Relaxed structures from a DFT study of these cases:
- Nb in place of one Ti atom 0.4 Å below the Si/Ti-terminated TiSi(210) surface; axes b < c < a
- Nb in place of one Ti atom 0.8 Å below the Si/Ti-terminated TiSi(210) surface; axes b < c < a
- Nb in place of one Ti atom 3.1 Å below the Si/Ti-terminated TiSi(210) surface; axes b < c < a
- Nb in place of one Ti atom 5.1 Å below the Si/Ti-terminated TiSi(210) surface; axes b < c < a

They can include metastable forms, forms that only their symmetry keeps from distorting, and reference structures, such as a clean host or a free molecule. Many lattices were held, and may come from another functional. Learned potentials proposed many of the starting structures, and made any amorphous part.

A slab (1 Nb, 40 Si and 39 Ti atoms), relaxed in rev-vdW-DF2 with the first 24 atoms held:
80
Lattice="10.9641 0 0 -4.5495 8.8918 0 0 0 24" pbc="T T F"
Si 2.249 3.132 5.5
Si 7.063 4.437 5.5
Si -0.026 7.578 5.5
Si 4.788 8.883 5.5
Ti 0.701 1.08 5.642
Ti 4.493 4.382 5.642
Ti -1.574 5.526 5.642
Ti 2.218 8.828 5.642
Ti 3.853 1.25 6.136
Ti 8.75 2.393 6.136
Ti 1.578 5.696 6.136
Ti 6.475 6.839 6.136
Si 6.18 2.338 6.278
Si 0.03 3.644 6.278
Si 3.905 6.785 6.278
Si -2.245 8.089 6.278
Si -0.157 1.901 7.926
Si 4.657 3.206 7.926
Si -2.432 6.347 7.926
Si 2.382 7.652 7.926
Ti 2.087 3.151 8.068
Ti 6.984 4.295 8.068
Ti -0.188 7.597 8.068
Ti 4.709 8.741 8.068
Ti 1.445 0.031 8.581
Ti 6.353 1.152 8.576
Ti -0.83 4.477 8.577
Ti 4.079 5.598 8.575
Si 3.77 1.116 8.697
Si 8.593 2.408 8.7
Si 1.497 5.559 8.697
Si 6.318 6.854 8.699
Si 8.411 0.678 10.365
Si 2.265 1.978 10.373
Si 6.135 5.125 10.366
Si -0.011 6.423 10.366
Ti -0.313 1.919 10.495
Ti 4.586 3.067 10.494
Ti -2.587 6.367 10.494
Ti 2.312 7.512 10.491
Ti 7.75 3.24 10.977
Ti 1.683 4.393 10.973
Ti 5.477 7.688 10.975
Ti -0.591 8.837 10.968
Si 6.199 1.195 11.144
Si -0.887 4.323 11.141
Si 3.924 5.641 11.144
Si -3.16 8.772 11.148
Si -0.138 0.772 12.759
Si 3.752 3.882 12.758
Si -2.413 5.212 12.756
Si 1.488 8.322 12.754
Ti 8.246 0.718 12.96
Ti 2.204 1.815 12.987
Ti 5.969 5.162 12.961
Ti -0.074 6.259 12.957
Ti 5.346 1.998 13.445
Ti -0.734 3.159 13.439
Ti 3.073 6.445 13.446
Ti -3.005 7.597 13.44
Si 7.637 3.156 13.546
Si 1.549 4.34 13.545
Si 5.368 7.604 13.547
Si -0.717 8.77 13.513
Ti -0.181 0.646 15.271
Ti 3.614 3.914 15.27
Ti -2.468 5.087 15.267
Ti 1.336 8.364 15.263
Si 6.199 3.932 15.442
Si -0.945 7.166 15.437
Si 3.927 8.374 15.443
Si 1.321 2.753 15.472
Nb 2.967 0.835 15.651
Ti 7.889 1.92 15.693
Ti 0.696 5.283 15.692
Ti 5.618 6.37 15.698
Si 5.276 1.84 16.125
Si -0.916 3.204 16.114
Si 2.994 6.289 16.112
Si -3.183 7.643 16.119

A slab (1 Nb, 40 Si and 39 Ti atoms), relaxed in rev-vdW-DF2 with the first 24 atoms held:
80
Lattice="10.9641 0 0 -4.5495 8.8918 0 0 0 24" pbc="T T F"
Si 2.249 3.132 5.5
Si 7.063 4.437 5.5
Si -0.026 7.578 5.5
Si 4.788 8.883 5.5
Ti 0.701 1.08 5.642
Ti 4.493 4.382 5.642
Ti -1.574 5.526 5.642
Ti 2.218 8.828 5.642
Ti 3.853 1.25 6.136
Ti 8.75 2.393 6.136
Ti 1.578 5.696 6.136
Ti 6.475 6.839 6.136
Si 6.18 2.338 6.278
Si 0.03 3.644 6.278
Si 3.905 6.785 6.278
Si -2.245 8.089 6.278
Si -0.157 1.901 7.926
Si 4.657 3.206 7.926
Si -2.432 6.347 7.926
Si 2.382 7.652 7.926
Ti 2.087 3.151 8.068
Ti 6.984 4.295 8.068
Ti -0.188 7.597 8.068
Ti 4.709 8.741 8.068
Ti 1.443 0.03 8.576
Ti 6.35 1.151 8.575
Ti -0.832 4.475 8.577
Ti 4.075 5.596 8.573
Si 3.77 1.112 8.697
Si 8.59 2.406 8.698
Si 1.495 5.559 8.695
Si 6.316 6.852 8.698
Si 8.409 0.677 10.367
Si 2.263 1.979 10.368
Si 6.136 5.124 10.368
Si -0.013 6.425 10.368
Ti -0.314 1.921 10.495
Ti 4.589 3.065 10.491
Ti -2.588 6.368 10.496
Ti 2.308 7.514 10.493
Ti 7.749 3.241 10.971
Ti 1.682 4.391 10.971
Ti 5.477 7.689 10.97
Ti -0.593 8.836 10.972
Si 6.198 1.194 11.146
Si -0.888 4.326 11.143
Si 3.923 5.649 11.14
Si -3.161 8.771 11.142
Si 3.741 3.875 12.729
Si -0.142 0.768 12.758
Si -2.42 5.214 12.758
Si 1.471 8.325 12.758
Ti 8.239 0.711 12.963
Ti 2.191 1.815 12.964
Ti 5.961 5.156 12.963
Ti -0.083 6.262 12.964
Ti 5.329 2 13.446
Ti -0.745 3.153 13.436
Ti 3.058 6.442 13.439
Ti -3.015 7.599 13.436
Si 7.63 3.15 13.54
Si 1.533 4.333 13.533
Si 5.357 7.598 13.538
Si -0.734 8.783 13.544
Nb 3.601 3.904 15.249
Ti -0.198 0.63 15.269
Ti -2.475 5.081 15.268
Ti 1.331 8.355 15.27
Si -0.953 7.169 15.446
Si 3.922 8.363 15.437
Si 1.306 2.712 15.45
Si 6.213 3.913 15.453
Ti 2.961 0.827 15.69
Ti 7.886 1.903 15.682
Ti 0.684 5.262 15.685
Ti 5.604 6.348 15.677
Si 5.261 1.829 16.114
Si -0.926 3.189 16.111
Si 2.977 6.283 16.114
Si -3.195 7.631 16.103

A slab (1 Nb, 40 Si and 39 Ti atoms), relaxed in rev-vdW-DF2 with the first 24 atoms held:
80
Lattice="10.9641 0 0 -4.5495 8.8918 0 0 0 24" pbc="T T F"
Si 2.249 3.132 5.5
Si 7.063 4.437 5.5
Si -0.026 7.578 5.5
Si 4.788 8.883 5.5
Ti 0.701 1.08 5.642
Ti 4.493 4.382 5.642
Ti -1.574 5.526 5.642
Ti 2.218 8.828 5.642
Ti 3.853 1.25 6.136
Ti 8.75 2.393 6.136
Ti 1.578 5.696 6.136
Ti 6.475 6.839 6.136
Si 6.18 2.338 6.278
Si 0.03 3.644 6.278
Si 3.905 6.785 6.278
Si -2.245 8.089 6.278
Si -0.157 1.901 7.926
Si 4.657 3.206 7.926
Si -2.432 6.347 7.926
Si 2.382 7.652 7.926
Ti 2.087 3.151 8.068
Ti 6.984 4.295 8.068
Ti -0.188 7.597 8.068
Ti 4.709 8.741 8.068
Ti 1.446 0.031 8.575
Ti 6.354 1.152 8.576
Ti -0.829 4.478 8.578
Ti 4.078 5.598 8.576
Si 3.772 1.114 8.698
Si 8.592 2.411 8.7
Si 1.497 5.559 8.697
Si 6.317 6.854 8.699
Si 8.405 0.672 10.352
Si 2.26 1.978 10.366
Si 6.133 5.124 10.364
Si -0.012 6.423 10.367
Ti -0.318 1.915 10.502
Ti 4.582 3.069 10.495
Ti -2.589 6.363 10.493
Ti 2.31 7.512 10.496
Ti 7.748 3.242 10.976
Ti 1.679 4.39 10.974
Ti 5.477 7.685 10.978
Ti -0.594 8.837 10.974
Si 6.187 1.193 11.138
Si -0.889 4.323 11.143
Si 3.92 5.639 11.144
Si -3.16 8.766 11.14
Si -0.111 0.765 12.766
Si 3.747 3.883 12.758
Si -2.412 5.222 12.757
Si 1.456 8.317 12.752
Nb 8.245 0.719 12.968
Ti 2.202 1.821 12.958
Ti 5.962 5.164 12.959
Ti -0.077 6.26 12.961
Ti 5.337 2.003 13.443
Ti -0.737 3.155 13.438
Ti 3.067 6.45 13.444
Ti -3.007 7.603 13.443
Si 7.626 3.183 13.549
Si 1.547 4.341 13.547
Si -0.731 8.789 13.549
Si 5.369 7.597 13.557
Ti -0.192 0.634 15.271
Ti 3.616 3.914 15.268
Ti -2.459 5.087 15.268
Ti 1.348 8.364 15.266
Si 1.329 2.727 15.445
Si -0.939 7.177 15.449
Si 6.2 3.924 15.451
Si 3.933 8.363 15.485
Ti 2.966 0.83 15.696
Ti 7.892 1.907 15.672
Ti 0.688 5.272 15.694
Ti 5.619 6.359 15.699
Si 5.266 1.837 16.112
Si -0.911 3.191 16.109
Si 2.99 6.277 16.113
Si -3.179 7.638 16.115

A slab (1 Nb, 40 Si and 39 Ti atoms), relaxed in rev-vdW-DF2 with the first 24 atoms held:
80
Lattice="10.9641 0 0 -4.5495 8.8918 0 0 0 24" pbc="T T F"
Si 2.249 3.132 5.5
Si 7.063 4.437 5.5
Si -0.026 7.578 5.5
Si 4.788 8.883 5.5
Ti 0.701 1.08 5.642
Ti 4.493 4.382 5.642
Ti -1.574 5.526 5.642
Ti 2.218 8.828 5.642
Ti 3.853 1.25 6.136
Ti 8.75 2.393 6.136
Ti 1.578 5.696 6.136
Ti 6.475 6.839 6.136
Si 6.18 2.338 6.278
Si 0.03 3.644 6.278
Si 3.905 6.785 6.278
Si -2.245 8.089 6.278
Si -0.157 1.901 7.926
Si 4.657 3.206 7.926
Si -2.432 6.347 7.926
Si 2.382 7.652 7.926
Ti 2.087 3.151 8.068
Ti 6.984 4.295 8.068
Ti -0.188 7.597 8.068
Ti 4.709 8.741 8.068
Ti 1.435 0.026 8.586
Ti 6.352 1.149 8.577
Ti -0.831 4.478 8.58
Ti 4.077 5.6 8.581
Si 3.767 1.112 8.697
Si 8.593 2.412 8.697
Si 1.496 5.559 8.697
Si 6.321 6.838 8.68
Si 8.395 0.693 10.361
Si 2.262 1.984 10.367
Si 6.135 5.11 10.365
Si -0.012 6.423 10.368
Ti -0.314 1.92 10.498
Ti 4.583 3.063 10.496
Ti -2.589 6.363 10.497
Ti 2.312 7.511 10.496
Ti 7.754 3.241 10.983
Ti 1.678 4.392 10.976
Nb 5.472 7.688 10.979
Ti -0.589 8.835 10.973
Si 6.194 1.196 11.15
Si -0.886 4.325 11.147
Si 3.91 5.614 11.144
Si -3.14 8.778 11.155
Si -0.129 0.777 12.771
Si 3.757 3.875 12.767
Si -2.409 5.215 12.764
Si 1.479 8.326 12.76
Ti 8.245 0.718 12.964
Ti 2.201 1.818 12.96
Ti 5.97 5.165 12.966
Ti -0.074 6.265 12.961
Ti -0.731 3.16 13.444
Ti 3.076 6.449 13.44
Ti -3.007 7.603 13.442
Ti 5.347 1.999 13.451
Si 1.552 4.344 13.547
Si -0.725 8.788 13.548
Si 7.639 3.16 13.554
Si 5.37 7.61 13.577
Ti -0.187 0.643 15.274
Ti 3.618 3.918 15.274
Ti -2.462 5.087 15.272
Ti 1.344 8.366 15.27
Si 1.334 2.73 15.449
Si -0.94 7.177 15.449
Si 6.203 3.925 15.454
Si 3.926 8.375 15.458
Ti 2.97 0.832 15.696
Ti 7.895 1.919 15.7
Ti 0.694 5.278 15.692
Ti 5.619 6.358 15.701
Si 5.269 1.839 16.12
Si -0.905 3.197 16.115
Si 2.993 6.286 16.112
Si -3.18 7.642 16.113
